Co3SnN (Pm-3m)
functional: r2SCAN meta-GGA
maximum local magnetic moment: 1.14 Bohr magnetons
spontaneous magnetization: 0.74 T
magnitude of the spin polarization at the Fermi level: 14 %
ferromagnetic stabilization energy relative to the lowest competing magnetic order: 34 meV per magnetic atom